First-principles data

At the LAK on r²SCAN geometries level, an O atom (neighbours Ga at 1.82 Å (which has 4 O), Ga at 1.88 Å (4 O), In at 2.22 Å (6 O); 1.54 Å from the defect) at an O vacancy holding one H (charge +1; as H on metal; the missing O was bonded to 2 Ga and 1 Zn; nearest metals Ga at 1.8 Å, Ga at 2.0 Å, Zn at 2.7 Å, Zn at 2.9 Å and Zn at 3.2 Å) in a-InGaZnO4 cooled at a rate of 3 × 10¹² K/s (remark: such values missed their lab check; a learned potential made the glass) shows an electric quadrupole coupling constant C_Q of the O-17 nucleus of 3.33 MHz and an EFG asymmetry parameter η of 0.45.